* rutile-type SiO2: LDA energy per atom referenced to the C2221 structure -98.59 meV atom⁻¹